Simulation summary

ZnInGaO4 (space group R3m, No. 160), Cr at the Zn position, ordered model, charge +2, 2 unpaired electrons, no free-carrier scattering, 1e20 defects/cm³, 300 K, relaxation-time approximation by r²SCAN + T-matrix and Boltzmann transport (remark: this method missed its lab check on dopants that give free carriers; the defect's scattering is probably a little low; leaves out scattering by the defect's spin or reorientation; the real, disordered material conducts heat much less well) -> phonon mean free path (MFP) at which cumulative κ reaches 50% of the total 200 nm